Bi2YInO6 (space group Pc)
functional: HSE06
remark: doubtful: it includes the strain energy of another functional's geometry
energy of mixing from BiInO3 and BiYO3 in the Pna21 structure: 5.421 meV/atom

NbNi2Sn (space group Fm-3m), (110) surface, 6.5 Å film
functional: PBEsol
work function: 4.72 eV

Pb2SeO4F2 (space group C2/c, no. 15)
functional: PBEsol
bulk modulus: 66 GPa

pseudowollastonite-type strontium metasilicate, scandium replacing strontium (site 1 of 2), 1 out of 6
functional: r²SCAN+D3(BJ)-ATM
net spin moment of the cell: 1 μB
largest spin moment on one atom: 0.604 μB

ordered Zr0.625Ti0.375N (space group Cmm2, no. 35), neutral titanium vacancy defect (site 1 of 2), supercell size: 32 atoms
functional: r2SCAN
mean outward shift of the defect site's first shell of neighbours: 0.111 Å
largest shift of a host atom: 0.156 Å

Fr2HgF6 (francium mercury fluoride) (space group Fm-3m, no. 225), neutral native mercury interstitial, 36-atom simulation cell, with respect to the elemental phases
functional: MS-PBEl
remark: doubtful: it includes the strain energy of another functional's geometry
defect formation energy: -4.76 eV

Y6Au5Sn (space group Cmmm), (010) surface, 22.8 Å film
functional: r2SCAN
mean distance to the nearest neighbour: 3.038 Å
distance between the film's outermost nuclei: 20.59 Å
shortest distance between two atoms: 2.956 Å

MgZrIrIn (space group F-43m), (110) surface, 6.9 Å film
functional: LDA
remark: doubtful: it includes the strain energy of another functional's geometry
surface energy: 1.82 J/m2

Ba2BiNbO6 (barium bismuth niobium oxide) (space group R3, no. 146), neutral niobium-on-barium antisite (site 1 of 2), 30-atom simulation cell, with respect to the elemental phases
functional: r2SCAN
remark: doubtful: the cells may differ in a second way, such as a distortion that only some of them made, so their differences needn't come from the stated change
defect formation energy: 1.96 eV

gamma-vanadium dihydride
functional: LDA
density of states within about 0.4 eV of the Fermi level: 0.471 states/eV per atom

ordered In0.2Ga0.8As0.4Sb0.6 (space group I-4m2, no. 119), (100) surface, 8.5 Å slab
functional: r²SCAN+rVV10
surface energy: 0.65 J/m2

YScPt4Al2 intermetallic (space group P-6m2, no. 187), neutral aluminum vacancy defect, 32-atom simulation cell, with respect to the elemental phases
functional: PBEsol
remark: doubtful
defect formation energy: 3.03 eV

In3Se2 (indium selenide) (space group Fdd2, no. 43), neutral native selenium interstitial, supercell size: 30 atoms
functional: PBEsol
density of states within about 0.4 eV of the Fermi level: 0.272 states/eV per atom

VPO4F (space group C2/c), Fe substituting for V, 1 in 4
functional: Hartree-Fock
net spin moment of the cell: 7 μB
largest spin moment on one atom: 4.679 μB

Ca3Ag2Zn intermetallic (space group P4/mmm, no. 123), (101) surface, 6.9 Å slab
functional: HSE06
work function: 3.08 eV

Ta3Pt intermetallic (space group Pm-3n, no. 223)
functional: r2SCAN
lattice constant a: 5.164 Å

ordered GeSb2S0.5Te3.5 (space group Pm, no. 6), 2D slab, 1L
functional: rVV10
remark: doubtful
ionization energy: 5.72 eV

LaRhGe (lanthanum rhodium germanide) (space group I41md, no. 109)
functional: r²SCAN+SOC
density of states within about 0.2 eV of the Fermi level: 0.540 states/eV per atom

aluminum arsenide, (110) surface, 8.0 Å slab
functional: PBEsol
calculated band gap: 1.05 eV
lab value: bulk AlAs (zincblende, F-43m): band gap 2.13 eV (300 K, indirect)

La2IrPd (space group Amm2)
functional: r2SCAN
volume: 24.6 Å³/atom

V2Si2O7 (space group Fd-3m, no. 227), sulfur replacing oxygen (next to 4 V), 1 out of 28
functional: r2SCAN
lattice constant a: 9.258 Å
mean distance from the doped site to its 4 nearest neighbours: 2.238 Å
change in volume per atom: 4.750 %

Ba7Bi3O2 (space group I4/mmm)
functional: BEEF-vdW
density of states within about 0.4 eV of the Fermi level: 0.481 states/eV per atom

Ge2BiInTe5 (space group P3m1, no. 156), zinc replacing indium, 1 out of 4
functional: HSE06
remark: doubtful: it includes the strain energy of another functional's geometry
substitution energy: -0.26 eV

Zn3SSeTe (space group Imm2, no. 44), phosphorus replacing selenium, 1 out of 5
functional: HSE06
calculated widest gap near the Fermi level: 1.971 eV
calculated gap between filled and empty levels: 0.000 eV

tetragonal thallium monosulfide (space group I4/mcm, no. 140), (100) surface, 11.5 Å slab
functional: BLYP
electron affinity: 4.41 eV

ZnN6 (zinc nitride) (space group P1, no. 1)
functional: HSE06
calculated widest gap near the Fermi level: 5.260 eV
calculated gap between filled and empty levels: 5.260 eV

Sc4AgCu intermetallic (space group P4/mmm, no. 123), (110) surface, 6.9 Å slab
functional: PBEsol
density of states within about 0.2 eV of the Fermi level: 1.323 states/eV per atom
largest spin moment on one atom: 0.000 μB

Ca2YCu2 intermetallic (space group P4/mbm, no. 127), manganese replacing copper, 1 out of 12
functional: HSE12s
density of states within about 0.4 eV of the Fermi level: 0.624 states/eV per atom
spin polarisation near the Fermi level: -3.03 %
largest spin moment on one atom: 4.696 μB

ordered Cd0.625Hg0.375Se0.75Te0.25 (space group P1, no. 1), neutral mercury vacancy defect (next to 4 Se), 32-atom simulation cell, with respect to the elemental phases
functional: TPSS
remark: doubtful: it includes the strain energy of another functional's geometry
defect formation energy: 1.81 eV

CdZn5Se3Te3 (space group Cm, no. 8), phosphorus replacing selenium (site 2 of 3), 1 out of 9
functional: r²SCAN+D3(BJ)
calculated widest gap near the Fermi level: 1.526 eV
calculated gap between filled and empty levels: 0.000 eV

FrMnBr3 (space group P63/mmc), (10-10) surface, 13.2 Å film
functional: r²SCAN+rVV10
remark: not the ground state
net moment: 1.00 μB/atom

ordered Sn0.25Ge0.75 (space group R3m, no. 160), neutral tin vacancy defect (site 2 of 2), Ge-rich environment, 32 atoms per supercell
functional: LDA
remark: doubtful: it includes the strain energy of another functional's geometry
defect formation energy: 3.05 eV